We ran r2SCAN meta-GGA on a Ga atom (bonded to 4 O; 1.89 Å from the defect) at an O vacancy (charge +2; the missing O was bonded to 1 In, 1 Ga and 1 Zn; nearest metals Zn at 1.7 Å, Ga at 1.9 Å, In at 2.3 Å, Ga at 3.5 Å and Ga at 3.8 Å) in In-Ga-Zn oxide (amorphous, 2:3:1 metal atomic ratio) (remark: not checked against measurements; a learned potential made the glass; without the cell's charged background, about 0.2 eV higher per unit of positive charge; with the core hole its sign may differ) and found that its initial-state ΔBE(Ga 1s) vs. the Ga mean in the defect-free film is -0.21 eV and its Ga 1s binding energy shift in the initial-state approximation, relative to the same atom without the defect is 0.46 eV.

We ran r2SCAN meta-GGA on a Ga atom (bonded to 4 O and 1 H; to 4 O without the defect; 1.62 Å from the defect) at an O vacancy holding one H (charge +1; as H on metal; the missing O was bonded to 2 Ga and 1 Zn; nearest metals Ga at 1.6 Å, Zn at 1.9 Å, Ga at 2.1 Å, Zn at 3.4 Å and Zn at 3.7 Å) in amorphous GaZnO_x (Ga/Zn = 2/1) (remark: not checked against measurements; a learned potential made the glass; without the cell's charged background, about 0.2 eV higher per unit of positive charge; with the core hole its sign may differ) and found that its initial-state ΔBE(Ga 1s) vs. the Ga mean in the defect-free film is -0.18 eV and its Ga 1s binding energy shift in the initial-state approximation, relative to the same atom without the defect is 0.11 eV.

When a Ga atom (bonded to 4 O; to 5 O without the defect; 2.26 Å from the defect) at an O vacancy (charge +2; the missing O was bonded to 3 Ga; nearest metals Ga at 2.2 Å, Ga at 2.3 Å, Ga at 2.3 Å, Ga at 3.4 Å and In at 3.4 Å) in amorphous In-Ga oxide (In:Ga = 1:5) is calculated with r2SCAN meta-GGA (remark: not checked against measurements; a learned potential made the glass; without the cell's charged background, about 0.2 eV higher per unit of positive charge; with the core hole its sign may differ), the initial-state ΔBE(Ga 1s) vs. the Ga mean in the defect-free film is 0.26 eV and the Ga 1s binding energy shift in the initial-state approximation, relative to the same atom without the defect is 0.53 eV.

We ran r2SCAN meta-GGA on a Ga atom (neighbours O at 1.85, 1.85, 1.87 and 1.88 Å; nearest metal Ga at 2.85 Å; 2.23 Å from the defect) at an O vacancy (charge +2; the missing O was bonded to 3 Ga; nearest metals Ga at 2.2 Å, Ga at 2.5 Å, Ga at 2.5 Å, Ga at 3.0 Å and Ga at 3.6 Å) in amorphous Ga₂O₃ (a-Ga₂O₃) (remark: not checked against measurements; a learned potential made the glass; without the cell's charged background, about 0.2 eV higher per unit of positive charge; with the core hole its sign may differ) and found that its initial-state ΔBE(Ga 1s) vs. the Ga mean in the defect-free film is 0.66 eV and its Ga 1s binding energy shift in the initial-state approximation, relative to the same atom without the defect is 0.58 eV.

When a Ga atom (bonded to 4 O; 2.46 Å from the defect) at interstitial H (charge -1; as a hydroxyl; nearest metals Ga at 2.5 Å, Ga at 2.8 Å, Ga at 2.8 Å, Ga at 2.8 Å and Zn at 3.2 Å) in amorphous GaZnO_x (Ga/Zn = 5/1) is calculated with r2SCAN meta-GGA (remark: not checked against measurements; a learned potential made the glass; metals trap two of the electrons; without the cell's charged background, about 0.2 eV higher per unit of positive charge; with the core hole its sign may differ), the initial-state ΔBE(Ga 1s) vs. the Ga mean in the defect-free film is 0.03 eV and the Ga 1s binding energy shift in the initial-state approximation, relative to the same atom without the defect is -0.07 eV.

When a Ga atom (bonded to 4 O; 3.65 Å from the defect) at an O vacancy (charge 0; the missing O was bonded to 2 Ga and 2 Zn; nearest metals Zn at 1.5 Å, Ga at 1.5 Å, Zn at 2.3 Å, Ga at 2.3 Å and Ga at 3.5 Å) in In-Ga-Zn oxide (amorphous, 1:3:2 metal atomic ratio) is calculated with r2SCAN meta-GGA (remark: not checked against measurements; a learned potential made the glass; with the core hole its sign may differ), the initial-state ΔBE(Ga 1s) vs. the Ga mean in the defect-free film is 0.00 eV and the Ga 1s binding energy shift in the initial-state approximation, relative to the same atom without the defect is 0.09 eV.

When a Ga atom (bonded to 4 O; 3.52 Å from the defect) at interstitial H (charge +1; as a hydroxyl; nearest metals Ga at 2.4 Å, In at 2.6 Å, In at 2.7 Å, In at 3.0 Å and Ga at 3.1 Å) in amorphous InGaO_x (In/Ga = 1/2) is calculated with r2SCAN meta-GGA (remark: not checked against measurements; a learned potential made the glass; without the cell's charged background, about 0.2 eV higher per unit of positive charge; with the core hole its sign may differ), the initial-state ΔBE(Ga 1s) vs. the Ga mean in the defect-free film is 0.57 eV and the Ga 1s binding energy shift in the initial-state approximation, relative to the same atom without the defect is 0.10 eV.

When a Ga atom (neighbours O at 1.83, 1.84, 1.85, 1.99 and 2.08 Å; nearest metal Ga at 2.86 Å) in amorphous In-Ga-Zn oxide (In:Ga:Zn = 1:2:1) (defect-free, quenched sample 6) is calculated with r2SCAN meta-GGA (remark: not checked against measurements; a learned potential made the glass), the initial-state ΔBE(Ga 1s) vs. the Ga mean in the defect-free film is -0.34 eV.

We ran r2SCAN meta-GGA on a Ga atom (bonded to 5 O; 3.31 Å from the defect) at interstitial H (charge -1; as a hydroxyl; nearest metals Zn at 2.3 Å, Zn at 2.5 Å, Zn at 2.6 Å, Zn at 2.6 Å and Ga at 2.8 Å) in amorphous GaZnO_x (Ga/Zn = 1/1) (remark: not checked against measurements; a learned potential made the glass; metals trap two of the electrons; without the cell's charged background, about 0.2 eV higher per unit of positive charge; with the core hole its sign may differ) and found that its initial-state ΔBE(Ga 1s) vs. the Ga mean in the defect-free film is 0.11 eV and its Ga 1s binding energy shift in the initial-state approximation, relative to the same atom without the defect is 0.04 eV.

When a Ga atom (with a share of the trapped electrons; neighbours O at 1.88, 2.06, 2.07 and 2.12 Å; nearest metal Zn at 2.47 Å; 1.58 Å from the defect) at an O vacancy (charge 0; the missing O was bonded to 1 Ga and 2 Zn; nearest metals Zn at 1.3 Å, Ga at 1.6 Å, Zn at 2.2 Å, Zn at 3.4 Å and Ga at 3.4 Å) in amorphous GaZnO_x (Ga/Zn = 1/2) is calculated with r2SCAN meta-GGA (remark: not checked against measurements; a learned potential made the glass; with the core hole its sign may differ), the initial-state ΔBE(Ga 1s) vs. the Ga mean in the defect-free film is 0.25 eV and the Ga 1s binding energy shift in the initial-state approximation, relative to the same atom without the defect is 0.42 eV.

We ran r2SCAN meta-GGA on a Ga atom (bonded to 5 O; to 4 O without the defect; 3.98 Å from the defect) at an O vacancy (charge +2; the missing O was bonded to 1 In and 2 Ga; nearest metals In at 2.2 Å, Ga at 2.4 Å, Ga at 2.8 Å, In at 2.9 Å and In at 3.4 Å) in amorphous InGaO_x (In/Ga = 1/1) (remark: not checked against measurements; a learned potential made the glass; includes a lasting rearrangement of the glass; without the cell's charged background, about 0.2 eV higher per unit of positive charge; with the core hole its sign may differ) and found that its initial-state ΔBE(Ga 1s) vs. the Ga mean in the defect-free film is 0.21 eV and its Ga 1s binding energy shift in the initial-state approximation, relative to the same atom without the defect is 0.08 eV.

When a Ga atom (bonded to 4 O; 3.91 Å from the defect) at an O vacancy (charge 0; the missing O was bonded to 1 In and 2 Ga; nearest metals In at 1.2 Å, Ga at 1.6 Å, Ga at 3.2 Å, Ga at 3.3 Å and Ga at 3.4 Å) in In-Ga-Zn oxide (amorphous, 1:4:1 metal atomic ratio) is calculated with r2SCAN meta-GGA (remark: not checked against measurements; a learned potential made the glass; includes a lasting rearrangement of the glass; with the core hole its sign may differ), the initial-state ΔBE(Ga 1s) vs. the Ga mean in the defect-free film is -0.18 eV and the Ga 1s binding energy shift in the initial-state approximation, relative to the same atom without the defect is -0.17 eV.